Compound & Space group & Case & Theory & Remark & Strain enthalpy at 14% shear strain [meV per atom] & Strain enthalpy at 15.8% shear strain [meV per atom] & Strain enthalpy at 16.6% shear strain [meV per atom] & Strain enthalpy at 17.5% shear strain [meV per atom] & Strain enthalpy at 21% shear strain [meV per atom] & Strain enthalpy at 24.5% shear strain [meV per atom] \\
\hline
CoSi2 & Fm-3m & fluorite-type structure, under a constant hydrostatic pressure of 8 GPa, in shear on (001) along [110], other stresses relaxed, stress and strain counted from the hydrostatic state & r2SCAN & past the first instability in r2SCAN & 72.1 & 87.8 & 95.8 & 104.2 & 146.2 & 200.0 \\